Calculated properties

formula, system, functional, remark, result
tetragonal WSi2(110) ∥ 3C-SiC(111) (Si-terminated) coincidence interface with Ru on an Si site, "A = 0.71 nm² per solute, coincidence lattice of 4:9 surface meshes, azimuthal rotation 0.2°, SiC strained by -1.7% and -2.5%", r2SCAN, "this method missed its lab check; an idealized interface, with no sites tried inside the SiC; includes a transfer of charge that parted faces wouldn't have", Rice-Wang change in the work of separation per solute atom (negative if embrittling) (solute on the SiC fracture surface) 1.38 eV; change in the work of separation per area (solute on the SiC fracture surface) 0.31 J/m²
"Sn-segregated Mo(110)/wz-AlN(000-1) coincidence interface, N-terminated", "A = 0.84 nm² per solute, coincidence lattice of 6:5 surface meshes, azimuthal rotation 19.5°, AlN strained by 1.4% and -0.6%", PBEsol, "the same calculation in r2SCAN missed its lab check; an idealized interface, with no sites tried inside the AlN", Rice-Wang change in the work of separation per solute atom (negative if embrittling) (solute on the Mo fracture surface) -2.17 eV
nickel substituted for titanium at the coherent interface between C54-phase TiSi2(001) and oxygen-terminated alpha-quartz SiO2(0001), "solute density one per 0.59 nm², 1:1 coincidence cell, 0.1° rotation, SiO2 strained by -2.9% and -3.4%, cell setting with a shortest and c longest", PBEsol, "the same calculation in r2SCAN missed its lab check; an idealized interface, with no sites tried inside the SiO2; the conductor would break within itself first; the fracture surfaces are metastable; the bare oxygen-rich face may have a lower form", Rice-Wang change in the work of separation per solute atom (negative if embrittling) (solute on the TiSi2 fracture surface) -1.49 eV
As-segregated Cu(111)/Ru(0001) coincidence interface, "one impurity atom per 0.72 nm², near-coincidence match of 13:12 surface cells, in-plane rotation 16.1°, misfit accommodated by straining the ruthenium -2.7% and -2.7%", RPBE, "the same calculation in r2SCAN missed its lab check; an idealized interface, with no sites tried inside the Ru; the conductor would break within itself first", Rice-Wang change in the work of separation per solute atom (negative if embrittling) (solute on the Cu fracture surface) -0.56 eV
Ca-doped Σ7 (321)[-111] symmetric tilt grain boundary in bcc Mo, solute concentration at the boundary of 1 atom/0.93 nm², PBEsol, only its sign in r2SCAN was checked against measurements, Rice-Wang change in the work of separation per solute atom (negative if embrittling) (solute left where the cleavage finds it) -1.58 eV
carbon at the coincidence-lattice interface of iridium (111) with the oxygen-terminated (0001) face of α-quartz SiO2, "A = 0.83 nm² per solute, coincidence lattice of 13:4 surface meshes, azimuthal rotation 13.9°, SiO2 strained by -0.4% and -0.4%", PBEsol, "the same calculation in r2SCAN missed its lab check; an idealized interface, with no sites tried inside the SiO2; the partner has distorted; may depend strongly on the coverage; the fracture surfaces are metastable; the bare oxygen-rich face may have a lower form", Rice-Wang change in the work of separation per solute atom (negative if embrittling) (solute on the Ir fracture surface) 0.22 eV
interstitial F at the coincidence interface of IrAl(110) with Ta-terminated WC-type TaN(0001), "A = 1.14 nm² per solute, coincidence lattice of 9:16 surface meshes, azimuthal rotation 5.9°, TaN strained by -0.4% and -4.2%", PBEsol, "the same calculation in r2SCAN missed its lab check; an idealized interface, with no sites tried inside the TaN; the conductor would break within itself first", Rice-Wang change in the work of separation per solute atom (negative if embrittling) (solute on the TaN fracture surface) -3.94 eV
substitutional Ru on Si sites at the (114)[1-10] symmetric tilt grain boundary of C11b-MoSi2, solute concentration at the boundary of 1 atom/0.81 nm², RPBE, not checked against measurements; the fracture surfaces are metastable, Rice-Wang change in the work of separation per solute atom (negative if embrittling) (solute left where the cleavage finds it) 1.79 eV
Si dopant at the fcc-Cu Σ19[1-10](331) STGB, solute concentration at the boundary of 1 atom/1.11 nm², r2SCAN, only its sign was checked against measurements, Rice-Wang change in the work of separation per solute atom (negative if embrittling) (solute at its most stable site on either fracture surface) -0.24 eV; change in the work of separation per area (solute at its most stable site on either fracture surface) -0.03 J/m²
W at a Ni site of the [1-10] Σ9 (221) symmetric tilt grain boundary in NiAl with the CsCl structure, solute concentration at the boundary of 1 atom/0.74 nm², r2SCAN, not checked against measurements; the cut leaves faces that lie above the crystal's plain ones, Rice-Wang change in the work of separation per solute atom (negative if embrittling) (solute left where the cleavage finds it) 0.76 eV; change in the work of separation per area (solute left where the cleavage finds it) 0.16 J/m²; free-surface segregation energy from a substitutional site in bulk NiAl (negative if bound) (solute left where the cleavage finds it) -0.03 eV
Au at the coincidence interface of Ru(0001) with Ti-terminated TiN(111), "one solute atom per 1.01 nm², matched at 16:13 surface cells, rotated by 13.9°, TiN strained by 0.3% and 0.3%", RPBE, "the same calculation in r2SCAN missed its lab check; an idealized interface, with no sites tried inside the TiN; the conductor would break within itself first", Rice-Wang change in the work of separation per solute atom (negative if embrittling) (solute on the Ru fracture surface) -0.70 eV
Bi-segregated Mo(110)/Ru(0001) coincidence interface, "one impurity atom per 1.05 nm², near-coincidence match of 15:16 surface cells, in-plane rotation 24.7°, misfit accommodated by straining the ruthenium 3% and 0.9%", RPBE, "the same calculation in r2SCAN missed its lab check; an idealized interface, with no sites tried inside the Ru", Rice-Wang change in the work of separation per solute atom (negative if embrittling) (solute on the Ru fracture surface) -3.19 eV
W substituting for Ni at the (011) twin boundary in MnP-type NiSi, one solute atom per 0.66 nm², PBEsol, not checked against measurements, Rice-Wang change in the work of separation per solute atom (negative if embrittling) (solute at its most stable site on either fracture surface) -0.07 eV
interstitial B at the coincidence interface of tetragonal MoSi2(110) with bcc Ta(110), "one impurity atom per 1.06 nm², near-coincidence match of 3:7 surface cells, in-plane rotation 24.7°, misfit accommodated by straining the tantalum 1.4% and -3.1%", RPBE, "the same calculation in r2SCAN missed its lab check; an idealized interface, with no sites tried inside the Ta; the conductor would break within itself first", Rice-Wang change in the work of separation per solute atom (negative if embrittling) (solute on the MoSi2 fracture surface) 0.59 eV
Al at the Σ3 (111)[1-10] symmetric tilt grain boundary in bcc W, one solute atom per 0.70 nm², r2SCAN, only its sign was checked against measurements, Rice-Wang change in the work of separation per solute atom (negative if embrittling) (solute at its most stable site on either fracture surface) -0.99 eV; change in the work of separation per area (solute at its most stable site on either fracture surface) -0.23 J/m²
Mg substituting for Al at the Σ5 (310)[001] symmetric tilt grain boundary in L12 Al3Sc, one solute atom per 1.06 nm², RPBE, not checked against measurements, Rice-Wang change in the work of separation per solute atom (negative if embrittling) (solute left where the cleavage finds it) 0.04 eV
Cu substituting for Si at the coincidence interface of Si-terminated CoSi2(111) with Ti(0001), "one solute atom per 0.86 nm², matched at 7:12 surface cells, rotated by 10.9°, Ti strained by -2.2% and -2.2%", r2SCAN, "this method missed its lab check; an idealized interface, with no sites tried inside the Ti; the partner has distorted; the host has moments that may be an artifact; the interface was relaxed in a higher electronic state; the conductor would break within itself first", Rice-Wang change in the work of separation per solute atom (negative if embrittling) (solute on the Ti fracture surface) 0.38 eV; change in the work of separation per area (solute on the Ti fracture surface) 0.07 J/m²
W substituting for Co at the coincidence interface of Si-terminated CoSi2(111) with N-terminated WC-type TaN(0001), "one solute atom per 0.86 nm², matched at 7:12 surface cells, rotated by 10.9°, TaN strained by -2.2% and -2.2%", RPBE, "the same calculation in r2SCAN missed its lab check; an idealized interface, with no sites tried inside the TaN; a lower structure may exist; the clean interface may be only metastable; the conductor would break within itself first; the fracture surfaces are metastable", Rice-Wang change in the work of separation per solute atom (negative if embrittling) (solute on the CoSi2 fracture surface) 1.82 eV
substitution of Si by W at the coincidence interface formed by the Si-terminated (111) surface of CoSi2 and the (0001) surface of Ru, "one impurity atom per 0.86 nm², near-coincidence match of 7:13 surface cells, in-plane rotation 5.2°, misfit accommodated by straining the ruthenium 2% and 2%", r2SCAN, "this method missed its lab check; an idealized interface, with no sites tried inside the Ru; the conductor would break within itself first", Rice-Wang change in the work of separation per solute atom (negative if embrittling) (solute on the Ru fracture surface) 2.59 eV; change in the work of separation per area (solute on the Ru fracture surface) 0.48 J/m²
Ta substituting for Rh at the Σ3 (111)[1-10] symmetric tilt grain boundary in CsCl-type RhAl, one solute atom per 0.61 nm², r2SCAN, not checked against measurements; the fracture surfaces are metastable, Rice-Wang change in the work of separation per solute atom (negative if embrittling) (solute at its most stable site on either fracture surface) -0.66 eV; change in the work of separation per area (solute at its most stable site on either fracture surface) -0.17 J/m²; free-surface segregation energy from a substitutional site in bulk RhAl (negative if bound) (solute at its most stable site on either fracture surface) -2.39 eV
Ti_Si at the coincidence-site-lattice interface between Si-terminated CoSi2(111) and bilayer graphene, "area per solute 1.10 nm², commensurate at 3:7 surface cells, twist angle of 10.9°, in-plane strains of 0.1% and 0.1% in the graphene", r²SCAN+rVV10, "the same calculation in r2SCAN missed its lab check; an idealized interface, with no sites tried inside the graphene", Rice-Wang change in the work of separation per solute atom (negative if embrittling) (solute on the CoSi2 fracture surface) 0.01 eV; change in the work of separation per area (solute on the CoSi2 fracture surface) 0.00 J/m²
Ru substituting for Ni at the coincidence interface of Si-terminated NiSi2(111) with O-terminated α-quartz SiO2(0001), "A = 0.88 nm² per solute, coincidence lattice of 7:4 surface meshes, azimuthal rotation 19.1°, SiO2 strained by 2.4% and 2.4%", PBEsol, "the same calculation in r2SCAN missed its lab check; an idealized interface, with no sites tried inside the SiO2; the partner has distorted; the conductor would break within itself first; the bare oxygen-rich face may have a lower form", Rice-Wang change in the work of separation per solute atom (negative if embrittling) (solute on the NiSi2 fracture surface) 0.19 eV
C54 TiSi2 with Sn substituted on Ti sites at the (113) twin boundary, "solute coverage of one atom per 0.72 nm², a < b < c setting", r2SCAN, not checked against measurements; the fracture surfaces are metastable, Rice-Wang change in the work of separation per solute atom (negative if embrittling) (solute at its most stable site on either fracture surface) -2.50 eV; change in the work of separation per area (solute at its most stable site on either fracture surface) -0.56 J/m²; free-surface segregation energy from a substitutional site in bulk TiSi2 (negative if bound) (solute at its most stable site on either fracture surface) -4.56 eV
Bi-decorated Mo(110)–bcc Ta(110) coincidence interface, "one impurity atom per 0.63 nm², near-coincidence match of 9:8 surface cells, in-plane rotation 19.5°, misfit accommodated by straining the tantalum 1.1% and 1.1%", RPBE, "the same calculation in r2SCAN missed its lab check; an idealized interface, with no sites tried inside the Ta; an atom of the conductor has entered the other material", Rice-Wang change in the work of separation per solute atom (negative if embrittling) (solute on the Mo fracture surface) -4.81 eV
N at the Σ5 (001) twist grain boundary in fcc Rh, one solute atom per 0.72 nm², RPBE, only its sign in r2SCAN was checked against measurements, Rice-Wang change in the work of separation per solute atom (negative if embrittling) (solute at its most stable site on either fracture surface) -1.24 eV
Co-segregated Rh(111)/TiN(001) coincidence interface, "A = 1.00 nm² per solute, coincidence lattice of 16:11 surface meshes, azimuthal rotation 4.3°, TiN strained by 2.4% and -0.8%", PBEsol, "the same calculation in r2SCAN missed its lab check; an idealized interface, with no sites tried inside the TiN", Rice-Wang change in the work of separation per solute atom (negative if embrittling) (solute on the Rh fracture surface) 0.01 eV
C incorporated on the Si sublattice at the NiSi2/3C-SiC coincidence interface (both crystals (111)-oriented and Si-terminated), "A = 1.13 nm² per solute, coincidence lattice of 9:13 surface meshes, azimuthal rotation 13.9°, SiC strained by 2.9% and 2.9%", PBEsol, "the same calculation in r2SCAN missed its lab check; an idealized interface, with no sites tried inside the SiC; the conductor would break within itself first", Rice-Wang change in the work of separation per solute atom (negative if embrittling) (solute on the NiSi2 fracture surface) 1.33 eV
Cu substituting for Si at the coincidence interface of tetragonal MoSi2(110) with Ta-terminated WC-type TaN(0001), "one solute atom per 0.71 nm², matched at 4:9 surface cells, rotated by 0.1°, TaN strained by 2.8% and 2.5%", PBEsol, "the same calculation in r2SCAN missed its lab check; an idealized interface, with no sites tried inside the TaN; the conductor would break within itself first", Rice-Wang change in the work of separation per solute atom (negative if embrittling) (solute on the MoSi2 fracture surface) 0.16 eV
Br at the coincidence interface of Cu(111) with β-Si3N4(0001), "one solute atom per 0.50 nm², matched at 9:1 surface cells, rotated by 0°, Si3N4 strained by -0.3% and -0.3%", RPBE, "the same calculation in r2SCAN missed its lab check; an idealized interface, with no sites tried inside the Si3N4; the conductor would break within itself first; the fracture surfaces are metastable; includes a transfer of charge that parted faces wouldn't have", Rice-Wang change in the work of separation per solute atom (negative if embrittling) (solute on the Si3N4 fracture surface) -1.95 eV
Sb substituting for Si at the coincidence interface of tetragonal MoSi2(110) with Ti(0001), "one solute atom per 0.71 nm², matched at 4:9 surface cells, rotated by 0.1°, Ti strained by 2.8% and 2.5%", RPBE, "the same calculation in r2SCAN missed its lab check; an idealized interface, with no sites tried inside the Ti; a lower structure may exist; a lower, rearranged form isn't counted; the conductor would break within itself first", Rice-Wang change in the work of separation per solute atom (negative if embrittling) (solute on the MoSi2 fracture surface) -1.56 eV
tungsten at the coincidence interface joining Rh(111) to a graphene bilayer, "area per solute 0.81 nm², commensurate at 13:16 surface cells, twist angle of 13.9°, in-plane strains of -1.6% and -1.6% in the graphene", r²SCAN+rVV10, "the same calculation in r2SCAN missed its lab check; an idealized interface, with no sites tried inside the graphene; the host has moments that may be an artifact", Rice-Wang change in the work of separation per solute atom (negative if embrittling) (solute on the Rh fracture surface) 0.04 eV; change in the work of separation per area (solute on the Rh fracture surface) 0.01 J/m²
Sb substituting for Si at the coincidence interface of C54 TiSi2(001) with Ta-terminated WC-type TaN(0001), "one solute atom per 1.38 nm², matched at 7:19 surface cells, rotated by 4.2°, TaN strained by -1.2% and -1.8%, with a the shortest axis and c the longest", r2SCAN, "this method missed its lab check; an idealized interface, with no sites tried inside the TaN; the host has moments that may be an artifact; the conductor would break within itself first", Rice-Wang change in the work of separation per solute atom (negative if embrittling) (solute on the TiSi2 fracture surface) -1.27 eV; change in the work of separation per area (solute on the TiSi2 fracture surface) -0.15 J/m²